- clean (110) facet of W, reaction [C2H5O]* + Hf(NMe2)4 → NMe2* + [C2H5O]Hf(NMe2)3 (Hf(NMe2)4 = tetrakis(dimethylamido)hafnium) at a full inhibitor layer of ethanol (bound by EtOH → C2H5O* + ½ H2; 6.7 per nm²), at a gas pressure of 10 Pa, in a 1.48 nm² simulation cell: transition-state theory on r2SCAN+rVV10 (remark: not checked against measurements; an inhibitor lifts off the surface, over an unknown barrier; an unconfirmed saddle; with estimated vibrations) log10 of the attempt frequency for reaction from the adsorbed state in s⁻¹ at 250 °C 8.5, log k (base 10, k in s⁻¹) for the surface reaction from the adsorbed state at 250 °C -13.6
- bare Ru(0001), reaction MoO2Cl2 → MoOCl* + O* + Cl* (in which further bonds part too), 1.01 nm² cell, gas at 10 Pa: transition-state theory on r2SCAN+rVV10 (remark: this method missed its lab check on sticking probabilities; a higher saddle may lie on the way; the adsorbed molecule has a nearly broken bond; the saddle may be that of another motion; with estimated vibrations) log10 of the attempt frequency for reaction from the adsorbed state in s⁻¹ at 250 °C 13.2, log k (base 10, k in s⁻¹) for the surface reaction from the adsorbed state at 250 °C 7.1
- SiOCH, modeled as methylated amorphous SiO$_2$ with 2.8 Si-CH$_3$ and 1.4 OH per nm², reaction BuCHCH2 → C6H12(CH3)* (in which the surface's Si-C bond parts, with what it took from the surface in brackets; BuCHCH2 = 1-hexene), at a gas pressure of 10 Pa, in a 1.45 nm² simulation cell: transition-state theory on r2SCAN+rVV10 (remark: this method missed its lab check on sticking probabilities; one patch of a glass that a learned potential made; the slab may have a lower form; with estimated vibrations) log10 of the attempt frequency for reaction from the adsorbed state in s⁻¹ at 250 °C 11.6, log k (base 10, k in s⁻¹) for the surface reaction from the adsorbed state at 250 °C -22.5
- non-crystalline Al$_2$O$_3$ with 7.2 surface OH groups per square nanometer, reaction O-[C2H5]* + MoO2Cl2 → O-MoOCl2(O[C2H5])* at a full inhibitor layer of iodoethane (bound by EtI + H* → C2H5* + HI; 4.5 per nm²), less one molecule per cell,, at a gas pressure of 10 Pa, in a 1.11 nm² simulation cell: transition-state theory on r2SCAN+rVV10 (remark: not checked against measurements; one patch of a glass that a learned potential made; the slab has a lower form; with estimated vibrations) log10 of the attempt frequency for reaction from the adsorbed state in s⁻¹ at 400 °C 13.2, log k (base 10, k in s⁻¹) for the surface reaction from the adsorbed state at 400 °C -7.1
- a-Si$_3$N$_4$ surface bearing 4.3 NH$_2$ groups and 4.3 NH groups per nm², reaction N-H* + RuCpEt(CO)2 → N-Ru(C5H5)(CO)2* + C2H6 (RuCpEt(CO)2 = dicarbonyl(cyclopentadienyl)(ethyl)ruthenium), at a gas pressure of 10 Pa, in a 1.16 nm² simulation cell: transition-state theory on r2SCAN+rVV10 (remark: this method missed its lab check on sticking probabilities; its edge-sharing tetrahedra may be unusually reactive; one patch of a glass that a learned potential made; the slab has a lower form; with estimated vibrations) log10 of the attempt frequency for reaction from the adsorbed state in s⁻¹ at 250 °C 11.1, log k (base 10, k in s⁻¹) for the surface reaction from the adsorbed state at 250 °C -9.8